crystal, system, method, remark, aluminum 2p3/2 ionisation energy referred to the adsorbate-free surface's vacuum level after calibration against a single measured line [eV]
clean α-Al2O3(0001), "surface Al atom (bonded to 3 O, and to S of the adsorbate; 0.3 Å above the adsorbate-free surface's top heavy atom) beside intact adsorbed EtSH, θ = 0.73 nm⁻²", HSE06 ΔSCF on r²SCAN+rVV10 geometries, "its lab check passed, but had no case like this; its calibration, in a metal, may not carry over", 78.37